{"compound": "Rb2In7Bi", "space_group": "P-4m2, tetragonal", "method": "r2SCAN meta-GGA", "Rb 4p electron count per atom (filled states)": 6.0, "Rb 4p-band center vs. EF (occupied states) [eV]": -12.29, "In 5s electron count per atom (filled states)": 1.2, "In 5s-band center vs. EF (occupied states) [eV]": -5.36, "In 5p electron count per atom (filled states)": 2.0, "In 5p-band center vs. EF (occupied states) [eV]": -2.67}
{"compound": "TiNiRuRh", "space_group": "Pmmm, orthorhombic", "method": "r2SCAN meta-GGA", "mean Bader effective charge QB of Ti [e]": 1.50, "mean Bader effective charge QB of Ni [e]": -0.25, "mean Bader effective charge QB of Ru [e]": -0.52, "mean Bader effective charge QB of Rh [e]": -0.73}